Computed values

Na₄AuIBrCl in P2/m, no. 10, uniaxially strained by +0.8% along [001] by DFT-PBEsol → strain energy E_s 0.132 meV per atom, uniaxial stress (+ tensile, − compressive) 0.200 GPa
WPd₂ in Immm, no. 71, ε_biax = +2% in the (001) plane by DFT-PBEsol (remark: without LO-TO splitting) → highest-frequency Γ mode without LO–TO splitting 229 1/cm
BaCu₂Bi₂ in P4/nmm, no. 129 by hybrid DFT (HSE06) → calculated bandgap 0.0 eV
ZrMoCN in P-6, no. 174 by DFT-PBEsol → mean density of states in a window of roughly ±0.4 eV centred on E_F 0.466 states/eV per atom, arithmetic mean of the Voigt and Reuss shear moduli 107.3 GPa, E_VRH 281.9 GPa, C11 368.4 GPa, C12 206.2 GPa, C13 155.8 GPa
Co₂Ir in P-6m2, no. 187 by DFT (r2SCAN) (remark: not the ground state) → mean density of states in a window of roughly ±0.2 eV centred on E_F 0.817 states/eV per atom, spin polarisation near the Fermi level -41.93 %, largest local magnetic moment (spin contribution) 2.090 Bohr magnetons
MgNiCuSn in F-43m, no. 216 by rev-vdW-DF2 → enthalpy of formation -0.2 eV atom⁻¹
LuScV2O8 in I-4 by DD-RSH-CAM → calculated bandgap 5.1 eV
MgZn₃S₂Se₂ in R3m, no. 160 by DFT (r2SCAN) → mass density 4.188 g/cm³, mean nearest-neighbour distance 2.387 Å, length of lattice vector a 3.957 Å, lattice parameter c 38.83 Å, ⟨d_NN⟩ (Zn site, 4-fold coordination) 2.411 Å
cubic MgZrF₆ by hybrid DFT (HSE06) → average volume per atom 16 Å3/atom
CuBi₂CrO₆ in C2/m, no. 12 by PET-OMat-S (machine-learned potential) (remark: doubtful: it relaxed to a cell whose proportions differ from the given one's by over 8%; without LO-TO splitting) → highest-frequency Γ mode without LO–TO splitting 603 1/cm
CsMg4Sb3 in P4/mmm by MACE-MPA-0 (machine-learned potential) → C44 11.10 GPa, ν_VRH 0.275, isotropic aggregate V_P 3.369 km s⁻¹, aggregate shear-wave velocity V_S 1.876 km s⁻¹, θ_D from elastic constants 193.9 K
Sn2Si3Ge5 in R3m by hybrid DFT (HSE06) → calculated bandgap 0.3 eV
Cd2Zn3S2Te3 in R3m by DFT-PBEsol → K_0 52 GPa
Au₃SF₂ in Immm, no. 71, uniaxial [100] strain of +2.4%, laterally clamped by HSE06+D3(BJ) → mean density of states in a window of roughly ±0.2 eV centred on E_F 0.165 states/eV per atom, strain energy E_s 3.537 meV per atom, uniaxial stress (+ tensile, − compressive) 2.854 GPa
SrInGaSe4 in I222 by MACE-MPA-0 (machine-learned potential) → θ_D from elastic constants 194.8 K
FrCs₂I₃Br₆ in C2/m, no. 12 by DFT-PBEsol → average volume per atom 39 Å3/atom
anti-CdI2-type Ti2O in P-3m1, +4.5% shear strain between [11-20] and [1-100] by hybrid DFT (HSE06) → mean density of states in a window of roughly ±0.2 eV centred on E_F 0.249 states/eV per atom, average Fermi velocity 5.098 10⁵ m/s, strain energy E_s 9.852 meV per atom, τ 5.943 GPa
NbMo₄Si in Amm2, no. 38, uniaxially strained by +1% along [001] by AM05 → mean density of states in a window of roughly ±0.2 eV centred on E_F 0.829 states/eV per atom
In2Al4P3Sb3 in P3m1 by DFT-PBEsol → arithmetic mean of the Voigt and Reuss shear moduli 28.42 GPa, E_VRH 73.37 GPa, C11 98.69 GPa, C12 40.07 GPa, C13 32.61 GPa, C33 118.4 GPa
ordered Mg₀.₂₅Cd₀.₇₅Te in Pmm2, no. 25, shear strain of +1.2% between the [001] and [010] directions by PET-OMat-S (machine-learned potential) → wavenumber of the lowest-lying optical phonon at the Brillouin zone centre (negative if imaginary) 32.26 1/cm
YBi₃O₂S₄ in Cm, no. 8 by DFT-PBEsol → reciprocal of the direction-averaged inverse hole effective mass 0.754 m_0, arithmetic mean of the Voigt and Reuss shear moduli 27.52 GPa, E_VRH 73.65 GPa, highest zone-center phonon frequency of the computed cell 478.0 1/cm, ν_VRH 0.338, isotropic aggregate V_P 3.988 km s⁻¹
Be₃ZnSe₃Te in Pm, no. 6 by DFT (r2SCAN) → calculated bandgap 1.9 eV
K6PbGeSe6 in Cm by PBEsol+D3(BJ) (remark: doubtful: it includes the strain energy of another functional's geometry) → alloy formation enthalpy from the C2/m parent compounds K₃GeSe₃ and K₃PbSe₃ -2.422 meV per atom
Mg2CoZn2Hg in C2/m by hybrid DFT (HSE06) → enthalpy of formation 0.1 eV atom⁻¹